First-principles data

In(110) (I4/mmm) deposited on Li2Te(111) (Fm-3m) was studied in r²SCAN+rVV10 with HSE06 band edges (remark: this method failed a lab check: a barrier's change between two metals on one substrate), where its electron Schottky barrier equals 1.78 eV and its hole Schottky barrier equals 1.14 eV.
a PbI2/GeSe van der Waals heterostructure was studied in HSE06 with r²SCAN's spin-orbit shift, where its calculated bandgap of the bottom layer equals 1.82 eV and its calculated bandgap of the top layer equals 2.54 eV.
Sr3SiO5(101) (P4/ncc)/SrSe(100) (Fm-3m) was studied in r²SCAN+rVV10, where its work of separation per unit area equals 0.816 J m-2, its minimum distance across the interface d_min equals 2.35 Å and its interfacial dipole energy equals -0.277 eV.
Within r²SCAN+rVV10, NiAl(110) (Pm-3m)/BaZrN2(001) (P4/nmm) (remark: this method failed a lab check: work of separation) is found to have a work of separation per unit area of 1.38 J m-2.
HfB2(10-11) (P6/mmm) deposited on ScAuSn(110) (F-43m) was studied in r²SCAN+rVV10 with HSE06 band edges (remark: this method failed a lab check: a barrier's change between two metals on one substrate), where its electron Schottky barrier equals 0.275 eV and its hole Schottky barrier equals -0.120 eV.
Within r²SCAN+rVV10 with HSE06 band edges, the PbS(111) (Fm-3m)/InSe(0001) (P6_3/mmc) interface is found to have a valence band offset of the film with respect to the substrate of 1.39 eV and a conduction band offset of the film with respect to the substrate of 0.707 eV.
Within r²SCAN+rVV10, Al3Sc(111) on top of wurtzite-type BeO(11−20) is found to have an equilibrium interface separation deq of 2.36 Å.
Within r2SCAN, monazite-type BiAsO4 is found to have an ε_misfit on Ge(001) (best simple lattice match) of 11.0 %.
P21/m HfSe3(001) on I41/a SrWO4(001) was studied in r²SCAN+rVV10, where its work of separation per unit area equals 0.268 J m-2, its minimum distance across the interface d_min equals 3.10 Å and its interfacial dipole energy equals -0.153 eV.
P63mc GaN(0001)A on Fddd SrN6(001) was studied in r²SCAN+rVV10, where its work of separation per unit area equals 1.20 J m-2, its minimum distance across the interface d_min equals 2.08 Å and its interfacial dipole energy equals 0.0367 eV.
R-3c NdAlO3(10-14) on Fd-3m Si(110) was studied in r²SCAN+rVV10 with HSE06 band edges (remark: 4f levels left out), where its valence band offset of the film with respect to the substrate equals -3.97 eV and its conduction band offset of the film with respect to the substrate equals 0.592 eV.
Within r²SCAN+rVV10 with HSE06 band edges, In(101) on Al2O3(100) (β-gallia structure) is found to have an electron Schottky barrier of 2.39 eV.
PtCoO2(0001) (R-3m)/RuSi(100) (P2_13) was studied in r²SCAN+rVV10 (remark: this method failed a lab check: work of separation), where its work of separation per unit area equals 5.25 J m-2.
Within r²SCAN+rVV10, single-layer BiOBr supported on ZrC(100) is found to have a work per unit area to rigidly separate the interface of 0.388 J m-2, an interfacial separation d_int of 3.23 Å, a WF of the contact of 3.94 eV and a vacuum level (VL) shift due to the added sheet of 0.427 eV.
IrO2(100) (P4_2/mnm)/MgSc2S4(110) (Fd-3m) was studied in r²SCAN+rVV10, where its minimum distance across the interface d_min equals 1.94 Å and its interfacial dipole energy equals -0.0391 eV.
P42/nmc Zn3P2(001) on P4mm BaTiO3(100) was studied in r²SCAN+rVV10, where its work of separation per unit area equals 0.953 J m-2, its minimum distance across the interface d_min equals 1.94 Å and its interfacial dipole energy equals 2.36 eV.